At the G0W0 with the Bethe-Salpeter equation (from r2SCAN) level, monoclinic Li2Mg5In2O9 [C2/m] shows an energy of the lowest direct exciton by G0W0 and the Bethe-Salpeter equation of 5.38 eV and a calculated binding energy of the exciton that the optical gap counts of 0.36 eV.
According to G0W0 with the Wannier-Mott model (from r2SCAN), monoclinic Mg2Au3SbO6 [C2/m] (remark: with the binding by the Wannier-Mott model) has an energy of the lowest direct exciton by G0W0 and the Bethe-Salpeter equation of 1.80 eV.
At the G0W0 with the Bethe-Salpeter equation (from r2SCAN) level, BeO [Fm-3m] shows an energy of the lowest direct exciton by G0W0 and the Bethe-Salpeter equation of 11.36 eV and a calculated binding energy of the exciton that the optical gap counts of 0.64 eV.
According to G0W0 with the Bethe-Salpeter equation (from r2SCAN), rock-salt calcia has an energy of the lowest direct exciton by G0W0 and the Bethe-Salpeter equation of 6.37 eV and a calculated binding energy of the exciton that the optical gap counts of 0.53 eV.
At the G0W0 with the Bethe-Salpeter equation (from r2SCAN) level, monoclinic LiTa3O8 [C2/c] shows an energy of the lowest direct exciton by G0W0 and the Bethe-Salpeter equation of 4.85 eV.
According to G0W0 with the Wannier-Mott model (from r2SCAN), 15R-carborundum [R3m] (remark: with the binding by the Wannier-Mott model) has an energy of the lowest direct exciton by G0W0 and the Bethe-Salpeter equation of 4.55 eV.
According to G0W0 with the Bethe-Salpeter equation (from r2SCAN), orthorhombic Ca3Cd2O5 [Immm] has an energy of the lowest direct exciton by G0W0 and the Bethe-Salpeter equation of 3.10 eV and a calculated binding energy of the exciton that the optical gap counts of 0.23 eV.